First-principles data

When a Cr_Al center in ordered AlSb0.5As0.5 (space group P-4m2, no. 115) (an ordered alloy) is calculated with HSE06, the shortest Cr–As bond length, q = 0 is 2.48 Å, the Cr off-site displacement, q = 0 is 0.29 Å, the shortest Cr–As bond length, q = -1 is 2.55 Å and the Cr off-site displacement, q = -1 is 0.15 Å.